{"compound": "TiN", "space_group": "Fm-3m", "system": "in tension along [100], other stresses relaxed", "method": "DFT-r2SCAN", "remark": "past the first instability in r2SCAN", "bond distance r_Ti–N (bond with the largest elongation, ε_tensile = 10%) [Å]": 2.327, "bond distance r_Ti–N (bond with the largest elongation, ε_tensile = 12.5%) [Å]": 2.380, "bond distance r_Ti–N (bond with the largest elongation, ε_tensile = 15%) [Å]": 2.433, "bond distance r_Ti–N (bond with the largest elongation, ε_tensile = 17.5%) [Å]": 2.486}